DFT results

PBEsol on HSE06 geometries predicts that a vanadium-for-zirconium substitution in monoclinic zirconium dioxide (charge 0, spin 1/2, about C1 symmetry, nucleus: Zr with 7 O at 2.07 to 2.28 Å, 3.31 Å from the atom with the most spin) (remark: hardly checked against measurements for such a metal; the isotropic part lacks core polarization) has an axial ⁹¹Zr hyperfine coupling b (A∥ = a + 2b) of -0.93 MHz.